## Ta diffusion along the (10-11)[1-210] symmetric tilt grain boundary in hcp Ru
RPBE results
remark: the same calculation in r2SCAN missed its lab check
segregation energy from the energetically most favorable site in bulk ruthenium (negative if exothermic): -0.35 eV